Calculated properties

Calculations on an arsenic atom occupying an oxygen lattice site in wurtzite ZnO (P6₃mc) (charge +1, spin 1, about C1 symmetry, nucleus: Zn with 3 O at 1.93 to 1.94 Å and 1 As at 2.47 Å, 2.47 Å from the atom with the most spin) with HSE06 (remark: the isotropic part lacks core polarization) yield an isotropic hyperfine coupling constant of ⁶⁷Zn of -10.3 MHz and a Zn-67 anisotropic HFCC A_dip (A∥ = A_iso + 2A_dip) of 4.22 MHz.